According to r2SCAN, PSn2Ti3Zr3 (space group P-62m) (lattice parameters set to Zr3Ti3Ge2P values) (remark: doubtful) has an electron-phonon resistivity at 300 K of 42.9 micro-ohm cm.
According to r2SCAN, Zn2NiCu (space group P4/mmm) has an electron-phonon resistivity at 300 K of 5.1 micro-ohm cm.
According to PBEsol, BPt (space group P4/nmm) (remark: doubtful) has an electron-phonon resistivity at 300 K of 15.0 micro-ohm cm.
At the r2SCAN level, β-LiAl (space group Fd-3m) (remark: doubtful: two programs disagree under PBEsol) shows an electron-phonon resistivity at 300 K of 39.4 micro-ohm cm. Experimentally, it has a resistivity of 10 μΩ cm (NaTl type, approximate value).
According to r2SCAN, TiZnZr (space group P4/nmm) has an electron-phonon resistivity at 300 K of 76.4 micro-ohm cm.
At the r2SCAN level, LuZr3 (space group P-6m2) shows an electron-phonon resistivity at 300 K of 80.1 micro-ohm cm.
At the PBEsol level, CInScTi2 (space group P4/mmm) shows an electron-phonon resistivity at 300 K of 37.7 micro-ohm cm.
According to r2SCAN, BaCaAuGa (space group R3m) (on the lattice of BaCaIrGa) has an electron-phonon resistivity at 300 K of 127.8 micro-ohm cm.
At the r2SCAN level, YZn2GaAl (space group Imm2) shows an electron-phonon resistivity at 300 K of 12.6 micro-ohm cm.
According to r2SCAN, CHf3N3Nb (space group Immm) (lattice parameters set to Hf3ZrCN3 values) has an electron-phonon resistivity at 300 K of 36.3 micro-ohm cm.
At the r2SCAN level, C14 Be2W (space group P63/mmc) shows an electron-phonon resistivity at 300 K of 34.7 micro-ohm cm.
According to r2SCAN, Mo2PtCu (space group Pmm2) has an electron-phonon resistivity at 300 K of 21.3 micro-ohm cm.
At the PBEsol level, ZrCuPdAl (space group F-43m) shows an electron-phonon resistivity at 300 K of 46.8 micro-ohm cm.
At the PBEsol level, GeMo2Si3 (space group P4mm) shows an electron-phonon resistivity at 300 K of 17.6 micro-ohm cm.
At the r2SCAN level, Zr2WSi2 (space group P4/mbm) shows an electron-phonon resistivity at 300 K of 46.0 micro-ohm cm.
At the PBEsol level, Zr2TaVN4 (space group P3m1) shows an electron-phonon resistivity at 300 K of 65.2 micro-ohm cm.
At the r2SCAN level, AlCa2Si (space group Amm2) (lattice parameters set to Ca2GaSi values) shows an electron-phonon resistivity at 300 K of 34.5 micro-ohm cm.
At the PBEsol level, AlPtW6 (space group Pm-3) (lattice parameters set to Nb6PtAl values) shows an electron-phonon resistivity at 300 K of 54.7 micro-ohm cm.
According to PBEsol, PtRuAl2 (space group Fm-3m) has an electron-phonon resistivity at 300 K of 5.3 micro-ohm cm.
According to PBEsol, GeZr (space group Cmcm) has an electron-phonon resistivity at 300 K of 20.5 micro-ohm cm. As measured, GeZr (Pnma) has a resistivity of 61.8 μΩ cm (298 K).
At the r2SCAN level, AuZn2Zr3 (space group P4mm) shows an electron-phonon resistivity at 300 K of 59.9 micro-ohm cm.
According to r2SCAN, AuCa2Pd (space group Fm-3m) has an electron-phonon resistivity at 300 K of 12.3 micro-ohm cm.
According to r2SCAN, AlLuNi4 (space group F-43m) has an electron-phonon resistivity at 300 K of 26.6 micro-ohm cm.
At the PBEsol level, LaAgZnAl2 (space group I-4m2) shows an electron-phonon resistivity at 300 K of 16.4 micro-ohm cm.